DFT results

IrPSe (Pmn21), on the lattice of IrPTe; HSE06; calculated band gap 1.19 eV
rhombohedral CsGeBr3 (R3m), on the lattice of CsGeCl3; PBEsol+SOC (remark: doubtful: the cell's symmetry or starting geometry may have kept it from a lower structure); calculated band gap 0.30 eV